{"compound": "In2Ga6Se7S", "system": "Br-on-Se substitution (Br_Se) (site 1 of 7) in a sheet, 1 in 14", "method": "MACE-MPA-0 (machine-learned potential)", "substitutional energy [eV]": 0.2}
{"compound": "L12 TiPt3", "system": "Li-on-Ti substitution (Li_Ti), 1 in 8", "method": "DFT-HSE06", "remark": "doubtful", "substitutional energy [eV]": 0.9}
{"compound": "BaAg2Bi2", "space_group": "Cmme", "system": "Au-on-Bi substitution (Au_Bi) (5-fold site), 1 in 12", "method": "PET-OMat-S (machine-learned potential)", "substitutional energy [eV]": 0.3}
{"compound": "ScFe2SnO6", "space_group": "R3", "system": "Bi-on-Sn substitution (Bi_Sn), 1 in 4", "method": "DFT-HSE06", "remark": "doubtful: it includes the strain energy of another functional's geometry", "substitutional energy [eV]": 1.5}
{"compound": "ScZnIn", "space_group": "P31m", "system": "Ag-on-Zn substitution (Ag_Zn) (next to 3 In and 6 Sc), 1 in 9", "method": "optPBE-vdW", "remark": "doubtful: it includes the strain energy of another functional's geometry", "substitutional energy [eV]": 0.0}
{"compound": "BiGaTeO6", "space_group": "P312", "system": "Al-on-Ga substitution (Al_Ga), 1 in 6", "method": "DFT-HSE06", "remark": "doubtful: it includes the strain energy of another functional's geometry", "substitutional energy [eV]": -3.0}
{"compound": "Sc4As3S", "space_group": "Cmmm", "system": "Lu-on-Sc substitution (Lu_Sc) (next to 4 As and 2 S), 1 in 16", "method": "DFT-r2SCAN", "substitutional energy [eV]": -0.1}
{"compound": "Ba3CaNi", "space_group": "R-3m", "system": "Fe-on-Ni substitution (Fe_Ni), 1 in 7", "method": "DFT-r2SCAN", "substitutional energy [eV]": 1.3}
{"compound": "Li2HfCl6 (lithium hexachlorohafnate)", "system": "S-on-Cl substitution (S_Cl) in a sheet, 1 in 24", "method": "DFT-r2SCAN", "substitutional energy [eV]": 3.1}
{"compound": "Ta2WMoO11", "space_group": "R3m", "system": "Nb substituting for Ta (site 2 of 2), 1 in 4", "method": "mBEEF", "remark": "doubtful: it includes the strain energy of another functional's geometry", "substitutional energy [eV]": 0.5}
{"compound": "BaInAuGe2", "space_group": "I4mm", "system": "Bi substituting for Ge, 1 in 10", "method": "rev-vdW-DF2", "remark": "doubtful: it includes the strain energy of another functional's geometry", "substitutional energy [eV]": 0.2}
{"compound": "Cu2ZnAlSe4", "space_group": "I-42m", "system": "Pb-on-Al substitution (Pb_Al), 1 in 4", "method": "r2SCAN+rVV10+SOC", "substitutional energy [eV]": 1.9}
{"compound": "LaCu2BiO2Se2", "space_group": "P4mm", "system": "In-on-Bi substitution (In_Bi), 1 in 4", "method": "DFT-r2SCAN", "substitutional energy [eV]": 0.1}
{"compound": "ordered HfSe1.5Te0.5", "space_group": "Pm", "system": "Sb-on-Se substitution (Sb_Se) (site 2 of 3), 1 in 12", "method": "PET-OMat-S+D3(BJ) (machine-learned potential)", "substitutional energy [eV]": 2.3}
{"compound": "La2PtAl", "space_group": "R3m", "system": "Sn-on-Al substitution (Sn_Al), 1 in 8", "method": "DFT-r2SCAN", "substitutional energy [eV]": -0.3}
{"compound": "MgScZnIn", "space_group": "F-43m", "system": "Ag substituting for Mg, 1 in 8", "method": "DFT-HSE06", "substitutional energy [eV]": 0.0}